Simulation summary

Ge substituting for Cu at the (211) twin boundary in θ-CuAl2, one solute atom per 0.74 nm² by DFT (PBEsol) (remark: not checked against measurements) => solute binding energy at the most stable site relative to a substitutional site in bulk CuAl2, negative if bound -0.21 eV